| formula | symmetry | system | functional | remark | result |
|---|---|---|---|---|---|
| face-centered cubic Ag | - | S substitutional | DFT-PBEsol | this method missed its lab check | ΔE^f (hydrostatic, ΔV/V0 = -1.5%) 11 meV; ΔE^f (hydrostatic, ΔV/V0 = +1.5%) -11 meV; formation energy shift under -2% in-plane biaxial strain on (111) 17 meV; formation energy shift under +2% in-plane biaxial strain on (111) -1 meV; change in defect formation energy at -1% strain under uniaxial stress along [100] 0 meV; change in defect formation energy at +1% strain under uniaxial stress along [100] -3 meV |
| scission of surface-bound CHC(CF3)O into surface-bound CF3CO and CH on Ir(211) | - | - | optB88-vdW//rev-vdW-DF2 | not checked against measurements | reaction energy with each species adsorbed separately -0.47 eV |
| diamond cubic Si | Fd-3m | S substitutional next to the N interstitial, N↑ − N↓ equivalent to 0 μB at q = +1 and 1 μB at q = 0 | DD-r2SCAN | depends on the cell's size | (0/+) charge transition level above the VBM 1.04 eV; (0/+) charge transition level below the CBM 0.11 eV |
| gas-phase electron-impact dissociative ionization e + FeOBr → FeBr⁺ + O + 2e | - | - | CCSD(T)//ωB97X-D3(BJ) | not checked against measurements; some of this molecule's thresholds have a large triples correction | thermochemical threshold at 0 K 12.73 eV |
| Si-N bond-breaking reaction in wet etching of silicon nitride (modeled as a Si(NH2)2(OH)-NHSiH3 cluster) by aqueous OH⁻ with N(CH3)4⁺ | - | 3 more waters included explicitly, 1 mol dm⁻³ etchant with its components already associated, proceeds associatively | ωB97M-V/SMD//B3LYP-D4 | this method missed its lab check; ωB97M-V's Si-N barriers are far below those from measured etch rates | activation free energy at 25 °C (largest rise from the reactants or any earlier minimum) 58.6 kJ mol⁻¹; log10(k_Eyring/s⁻¹) per bond at 25 °C with 1 mol/L pre-associated etchant 2.5 |
| Σ31 (651)[-111] symmetric tilt grain boundary in bcc Fe | - | - | RPBE | the same calculation in r2SCAN missed its lab check; may depend on the cell's size | grain boundary energy 1.298 J/m² |
| gaseous GaMe(OSiMe3) | - | name: methyl(trimethylsiloxo)gallium | ωB97M-V//ωB97X-D3(BJ) | - | change in cation energy upon geometry optimization from the neutral structure -1.29 eV; E(anion, optimized) − E(anion, neutral geometry) -0.45 eV |
| bare Mo(110) | - | reaction SiMe2(C2H4CF3)(NMe2) → C7H15F3NSi* + H* (by C-H scission; SiMe2(C2H4CF3)(NMe2) = (dimethylamino)dimethyl(3,3,3-trifluoropropyl)silane), 1.12 nm² cell | rev-vdW-DF2//r2SCAN+rVV10 | r2SCAN+rVV10 missed its lab check on barriers | ETS − EIS, with the adsorbed state as initial state (IS) 0.43 eV; ETS relative to the separated reactants -0.78 eV |